tetragonal Ca2MgPd4Sb3 (space group P-4m2) was studied in r²SCAN, where its lattice constant a equals 4.418 Å and its lattice constant c equals 11.16 Å.
trigonal AuCu3Sn2Bi2(11-20) surface (space group P3m1) (10.7 Å film) was studied in r²SCAN, where its mean distance to the nearest neighbour equals 2.615 Å, its distance between the film's outermost nuclei equals 8.860 Å and its shortest distance between two atoms equals 2.439 Å.